1. AuAg₃Mg₆Ba [P-6m2, no. 187]: r2SCAN V/N 22 Å^3/atom